First-principles data

| crystal | space group | case | method | remark | IP (minimum of 2 distinct values) [eV] | ionization potential, higher of its 2 distinct values [eV] |
|---|---|---|---|---|---|---|
| (0001) ZnS surface | #186 | wurtzite structure, 18.8 Å slab, with a stepped cut in a cell of 7.62 × 7.62 Å at 60° | DFT-r2SCAN | may depend on the slab's thickness; may be a surface state | 5.55 | 5.59 |